Formula & Case & Method & Remark & Result \\
\hline
hydrogen-passivated silicon (001) 2×1 surface having SB steps with rebonded edge atoms & reaction Si2H6(g) + H* → SiH3* + SiH4(g) (exchange with a surface group; the molecule's Si atom gives one of its own H atoms to the leaving group, and takes the surface's) at a surface Si atom that is rebonded to a step, 4.73 nm² cell & transition-state theory on r2SCAN+rVV10 & not checked against measurements & log10 of the rate constant of crossing the barrier in s⁻¹ (from the adsorbed state, 800 °C) 4.4; log10 of the rate constant of crossing the barrier in s⁻¹ (from the adsorbed state, 1000 °C) 5.7 \\
Si₀.₅Ge₀.₅(100)-(2×1):H surface (one H per dimer atom) & reaction Si-H* + WF6 → Si-WF5* + HF (ligand exchange on a hydrogen-ended surface), 1.22 nm² cell & transition-state theory on r2SCAN+rVV10 & not checked against measurements; a higher saddle may lie on the way; one random arrangement of the alloy & log10 of the rate constant of crossing the barrier in s⁻¹ (from the adsorbed state, 300 °C) -2.8; log10 of the rate constant of crossing the barrier in s⁻¹ (from the adsorbed state, 400 °C) -0.6 \\
hydroxylated α-cristobalite SiO₂(101) (single silanols, 4.9 OH/nm²) & reaction O-SiH(NMe2)2* + NH2 → O-Si(NMe2)2* + NH3 (hydrogen abstraction by a radical; following O-H* + SiH(NMe2)3 → O-SiH(NMe2)2* + HNMe2; the grafted Si is bonded to one O of the surface), 1.63 nm² cell & transition-state theory on HSE06-D3(BJ)//r2SCAN+rVV10 & not checked against measurements; depends by tenths of an eV on whether the radical is hydrogen-bonded; depends on whether the radical takes a hydrogen bond & log10 of the rate constant of crossing the barrier in s⁻¹ (from the adsorbed state, 400 °C) 12.0 \\